{"compound": "clean W(110) surface", "system": "imidazole adsorbed, cell footprint 1.13 nm², gas pressure set to 10 Pa", "method": "transition-state theory on optB88-vdW//r2SCAN+rVV10", "remark": "not checked against measurements", "log10(θ) at adsorption-desorption equilibrium for the intact molecule, 250 °C, reactions ignored": 0.0}
{"compound": "Ni(cyclo[CCHCHCHCH])(CH2CHCH2) adsorbed on Si-terminated NiSi2(111)", "method": "RPBE//rev-vdW-DF2", "remark": "the same calculation in rev-vdW-DF2 missed its lab check", "ΔEf (vs. Ni(s), CH4(g), H2(g)) [eV]": 10.13}
{"compound": "(OH + H)/GaAs(110) at full coverage (one OH atop each surface Ga, one H atop each surface As)", "system": "band of the bend of AsH bonded to three Ga (12 modes per cell), cell area 1.4 nm²", "method": "rev-vdW-DF2", "remark": "not checked against measurements", "infrared intensity per cell for polarization perpendicular to the surface [km/mol]": 1.1}
{"compound": "an adlayer of TiCp on Al-terminated Al3Ti(110)", "system": "1.4 nm² cell", "method": "optB88-vdW//rev-vdW-DF2", "remark": "not checked against measurements; the program warned about an electronic state", "ΔEf per adsorbate at 1.4 nm^-2 vs. Ti(s), CH4(g), H2(g), mean [eV]": 3.90, "ΔEf per adsorbate at 4.3 nm^-2 vs. Ti(s), CH4(g), H2(g), mean [eV]": 4.29}